formula, space group, method, result
K₂SiCl₆, Fm3̄m, WC, incompressibility 16 GPa
ordered GaSb₀.₇₅P₀.₂₅, P4̄3m, DFT (LDA), E_form -0.16 eV/atom
MgCu₃In₂ intermetallic, P3̄m1, r2SCAN+SOC, computed band-gap energy 0.00 eV
Nb₂Mo₄IrPt intermetallic, Pm, DFT-HSE06, computed band-gap energy 0.00 eV
cesium lithium tantalum sulfide CsLi₂TaS₄, I4̄2m, DFT-PBEsol, static relative permittivity 9.1
cesium rubidium lithium phosphide Cs₃RbLi₂P₂, Pm, PET-MAD-S 1.6 (machine-learned potential), G_VRH 6.37 GPa; Young's modulus (Voigt–Reuss–Hill average) 16.95 GPa; Poisson's ratio (Voigt–Reuss–Hill average) 0.331; longitudinal sound speed in the polycrystalline material 2.726 km/s; isotropic aggregate V_S 1.369 km/s; θ_D from elastic constants 140.8 K
lanthanum lutetium aluminum sulfide La₂LuAlS₆, R3, r2SCAN+SOC, E_form -2.11 eV/atom
lithium calcium phosphide LiCaP, P4/nmm, DFT-PBEsol, incompressibility 53 GPa
MoCuZn₂ intermetallic, P4/mmm, DFT (LDA), volume 12.8 Å^3/atom
In4PAs2Sb, P-42m, PET-OMAD-S (machine-learned potential), G_VRH 24.32 GPa; Young's modulus (Voigt–Reuss–Hill average) 63.15 GPa; single-crystal elastic constant C11 74.02 GPa; single-crystal elastic constant C12 41.36 GPa; single-crystal elastic constant C13 41.70 GPa; single-crystal elastic constant C33 71.89 GPa
AlBN₂, Pmn2₁, DFT-r2SCAN, length of lattice vector a 2.830 Å; lattice constant b 5.017 Å; lattice parameter c 4.518 Å; density ρ 3.407 g cm⁻³; average nearest-neighbor distance ⟨d_NN⟩ 1.636 Å
TiWSSe₃, P3m1, DFT-HSE06, computed band-gap energy 0.00 eV